Simulation summary

r²SCAN+rVV10 predicts that Ag3PtSbTe4 in Pbca has a density ρ of 8.47 g/cm3, a formation energy with respect to competing phases of 74 meV/atom, a cohesive energy Ec of 3.30 eV atom⁻¹ and a DOS at EF of 0.37 per eV per atom. r²SCAN gives Y2RuO6 in C2/c a calculated energy band gap of 0.91 eV.